lone copper adatom on a pseudomorphic Pt monolayer film on Ir(111)
functional: transition-state theory on RPBE with r2SCAN+rVV10's prefactor
remark: not checked against measurements; the added element's arrangement is assumed; only a scale, as the barrier is under 3 kT
k_hop per path along the easiest direction (T = 400 °C): 2.1e+11 s⁻¹

single Co adatom on the Ta(110) surface
functional: transition-state theory on PBEsol with r2SCAN+rVV10's prefactor
remark: the same calculation in r2SCAN+rVV10 missed its lab check on barriers; functionals disagree on its spin
k_hop per path along the easiest direction (T = 25 °C): 590 s⁻¹
k_hop per path along the easiest direction (T = 100 °C): 51000 s⁻¹
k_hop per path along the easiest direction (T = 250 °C): 8e+06 s⁻¹
k_hop per path along the easiest direction (T = 400 °C): 1.3e+08 s⁻¹

single Ru adatom on Cu(111) with 0.25 ML Pt substituted into the top layer
functional: transition-state theory on PBEsol with r2SCAN+rVV10's prefactor
remark: not checked against measurements; the added element's arrangement is assumed
k_hop per path along the easiest direction (T = 25 °C): 2.8e+09 s⁻¹
k_hop per path along the easiest direction (T = 100 °C): 1.1e+10 s⁻¹
k_hop per path along the easiest direction (T = 250 °C): 4.8e+10 s⁻¹

one Rh adatom on Rh(111) with substitutional Mg at x = 0.25 in the first atomic layer
functional: transition-state theory on RPBE with PBEsol's prefactor
remark: not checked against measurements; the added element's arrangement is assumed
k_hop per path along the easiest direction (T = 25 °C): 0.23 s⁻¹
k_hop per path along the easiest direction (T = 100 °C): 95 s⁻¹
k_hop per path along the easiest direction (T = 250 °C): 91000 s⁻¹
k_hop per path along the easiest direction (T = 400 °C): 4.1e+06 s⁻¹

single Co adatom on Ru(0001) with 0.25 ML Mn substituted into the top layer
functional: transition-state theory on PBEsol
remark: not checked against measurements; the added element's arrangement is assumed
k_hop per path along the easiest direction (T = 25 °C): 2.4e+06 s⁻¹
k_hop per path along the easiest direction (T = 100 °C): 4.4e+07 s⁻¹
k_hop per path along the easiest direction (T = 250 °C): 1.2e+09 s⁻¹
k_hop per path along the easiest direction (T = 400 °C): 7.3e+09 s⁻¹

single Rh adatom on the Mo(110) surface
functional: transition-state theory on PBEsol with r2SCAN+rVV10's prefactor
remark: the same calculation in r2SCAN+rVV10 missed its lab check on barriers
k_hop per path along the easiest direction (T = 25 °C): 8.8 s⁻¹
k_hop per path along the easiest direction (T = 100 °C): 1600 s⁻¹
k_hop per path along the easiest direction (T = 250 °C): 630000 s⁻¹
k_hop per path along the easiest direction (T = 400 °C): 1.7e+07 s⁻¹

single Cu adatom on monolayer MoS2 under 1.5% of biaxial tension
functional: transition-state theory on HSE06//r2SCAN+rVV10 with r2SCAN+rVV10's prefactor
remark: the same calculation in r2SCAN+rVV10 missed its lab check on barriers
k_hop per path along the easiest direction (T = 25 °C): 1.6e+07 s⁻¹
k_hop per path along the easiest direction (T = 100 °C): 2e+08 s⁻¹
k_hop per path along the easiest direction (T = 250 °C): 3.5e+09 s⁻¹
k_hop per path along the easiest direction (T = 400 °C): 1.7e+10 s⁻¹

a single Cl adatom on W(110)
functional: transition-state theory on r2SCAN+rVV10
remark: this method missed its lab check on barriers
k_hop per path along the easiest direction (T = 25 °C): 8.1e+08 s⁻¹
k_hop per path along the easiest direction (T = 100 °C): 4.5e+09 s⁻¹
k_hop per path along the easiest direction (T = 250 °C): 3.2e+10 s⁻¹
k_hop per path along the easiest direction (T = 400 °C): 9.4e+10 s⁻¹